DFT results

V11W2 (R-3m), neutral vacancy on the tungsten sublattice (v_W), 52-atom cell, W-rich growth conditions / r²SCAN / E_f: 6.00 eV
MgTiCu4 (P4/mmm), neutral Ti-on-Cu antisite (9-fold site), 24-atom cell, from the pure elements / r²SCAN / E_f: 0.84 eV
ScNbGe (I4/mmm), neutral antisite germanium on the scandium sublattice (Ge_Sc), supercell size: 30 atoms, reference: pure elements / HSE06 (remark: doubtful: it includes the strain energy of another functional's geometry) / E_f: 2.51 eV
In5GaP2As4 (P3m1), neutral antisite arsenic on the phosphorus sublattice (As_P) (next to 4 In), supercell size: 36 atoms, reference: pure elements / HSE06 (remark: doubtful: it includes the strain energy of another functional's geometry) / E_f: -0.05 eV
Ga2AlP3 (P3m1), neutral vacancy on the aluminum sublattice (V_Al) (site 1 of 2), supercell size: 36 atoms, reference: pure elements / PBEsol / E_f: 4.77 eV
Ti5Ga2N3 (R-3m), neutral Ti vacancy (site 3 of 3), 40-atom cell, from the pure elements / PET-OMAD-S (machine-learned potential) / E_f: 3.31 eV
RhPtAl2 (Cmmm), neutral antisite rhodium on the aluminum sublattice (Rh_Al), supercell size: 32 atoms, reference: pure elements / MS-PBEl (remark: doubtful: it includes the strain energy of another functional's geometry) / E_f: 1.62 eV
Y3Cu2Ga7 (C2/m), neutral Ga vacancy (7-fold site), 36-atom cell, from the pure elements / r²SCAN / E_f: 1.61 eV
TiRuNiAl (F-43m), neutral Al-on-Ti antisite, 32-atom cell, from the pure elements / r²SCAN / E_f: 0.03 eV
In2Al2N3P (Pm), neutral P vacancy (next to 1 Al and 3 In), 32-atom cell, from the pure elements / LDA (remark: doubtful: it includes the strain energy of another functional's geometry) / E_f: 0.37 eV
Ga6P4SbAs (C222), neutral antisite arsenic on the gallium sublattice (As_Ga) (next to 4 P), supercell size: 48 atoms, reference: pure elements / PBEsol / E_f: 2.18 eV
FePt3Ni8 (P2/m), neutral vacancy on the nickel sublattice (V_Ni) (site 1 of 5), supercell size: 24 atoms, reference: pure elements / r2SCAN+rVV10 / E_f: 1.62 eV
Ge13C (I-4m2), neutral vacancy on the germanium sublattice (V_Ge) (site 5 of 7), 28-atom cell, C-rich growth conditions / r²SCAN / E_f: 2.82 eV
ScZrZn2 (Fm-3m), neutral vacancy on the scandium sublattice (V_Sc), supercell size: 32 atoms, reference: pure elements / MACE-MPA-0 (machine-learned potential) / E_f: 2.07 eV
Ti3VO8 (Immm), neutral vacancy on the titanium sublattice (v_Ti) (site 2 of 2), supercell size: 36 atoms, reference: pure elements / PBEsol / E_f: 8.92 eV
Ti8Sn (I4/mmm), neutral vacancy on the titanium sublattice (V_Ti) (next to 2 Sn and 10 Ti), 27-atom cell, Ti-rich growth conditions / r2SCAN+SOC (remark: doubtful: it includes the strain energy of another functional's geometry) / E_f: 1.88 eV
Mg6CdZnO8 (Cmmm), neutral hydrogen at an interstitial site (H_i), supercell size: 32 atoms, reference: pure elements / r²SCAN / E_f: 3.10 eV
Ag3Al5 (P1), neutral Al vacancy (site 5 of 5), 32-atom cell, Ag-rich / HSE06 (remark: doubtful: it includes the strain energy of another functional's geometry) / E_f: 0.96 eV
K2AgCuF6 (I4/mmm), neutral copper interstitial (Cu_i), supercell size: 30 atoms, reference: pure elements / PBEsol / E_f: 1.25 eV
Sc5Cu2 (C2/c), neutral Cu interstitial, 28-atom cell, Cu-rich / PBEsol (remark: doubtful: it relaxed to a cell whose proportions differ from the given one's by over 8%) / E_f: 0.03 eV
Sc5Ga2Te (Fmmm), neutral vacancy on the tellurium sublattice (V_Te), supercell size: 32 atoms, reference: pure elements / r²SCAN / E_f: 4.07 eV
Ir3Ni5Si8 (Cm), neutral vacancy on the nickel sublattice (V_Ni) (next to 2 Ir, 2 Ni and 6 Si), supercell size: 32 atoms, reference: pure elements / HSE06 (remark: doubtful: it includes the strain energy of another functional's geometry) / E_f: 2.56 eV
Au4In3Sn3Sb2 (Cm), neutral antisite tin on the indium sublattice (Sn_In) (site 3 of 3), supercell size: 36 atoms, reference: pure elements / r2SCAN+SOC (remark: doubtful: it includes the strain energy of another functional's geometry) / E_f: 0.42 eV
Zr3N2 (Immm), neutral vacancy on the zirconium sublattice (V_Zr) (site 1 of 2), 35-atom cell, Zr-rich growth conditions / r2SCAN+SOC / E_f: 3.76 eV
MnPd9Ga2 (P4/mmm), neutral antisite manganese on the palladium sublattice (Mn_Pd) (site 2 of 4), supercell size: 48 atoms, reference: pure elements / r²SCAN (remark: not the ground state) / E_f: -0.88 eV
Nb4VN5 (P-6m2), neutral H interstitial, 40-atom cell, from the pure elements / r2SCAN+rVV10 / E_f: 0.73 eV
Zn7S2Se5 (Cm), neutral vacancy on the selenium sublattice (V_Se) (site 5 of 5), supercell size: 42 atoms, reference: pure elements / PET-OMat-S+D3(BJ) (machine-learned potential) / E_f: 3.43 eV
Hf6N5 (C2/m), neutral H interstitial, 33-atom cell, N-rich / r2SCAN+SOC (remark: doubtful: it includes the strain energy of another functional's geometry) / E_f: -0.18 eV
La3Ga3Ge (Imm2), neutral antisite gallium on the germanium sublattice (Ga_Ge), supercell size: 35 atoms, reference: pure elements / r²SCAN / E_f: 0.32 eV
NaLaSe2 (R-3m), neutral vacancy on the selenium sublattice (V_Se), supercell size: 52 atoms, reference: pure elements / PBEsol (remark: doubtful: the run may have ended in a false, metastable or unconverged electronic or spin state) / E_f: 4.39 eV
TiTaMo2 (P4mm), neutral hydrogen at an interstitial site (H_i), supercell size: 32 atoms, reference: pure elements / r²SCAN / E_f: -0.59 eV
Mg2Ag3In (Cmmm), neutral hydrogen at an interstitial site (H_i), supercell size: 36 atoms, reference: pure elements / PBEsol / E_f: 0.43 eV